DFT results

Al<sub>3</sub>As<sub>2</sub>Sb (Imm2) by MACE-MPA-0+D3(BJ) (machine-learned potential) → Debye temperature (elastic) 321.9 K
AlB<sub>3</sub>P<sub>2</sub>Sb<sub>2</sub> (Cmm2) by DFT-r2SCAN → lowest q = 0 optical phonon frequency ν<sub>opt</sub> (minus sign if imaginary) 110.8 cm^-1
ordered CsK<sub>0.5</sub>Rb<sub>0.5</sub>AuP (Pm) by DFT-HSE06 → electron effective mass 0.48 m_e
Ni2CuAl2 (P3m1) by r2SCAN+rVV10 → volume 13.0 A^3/atom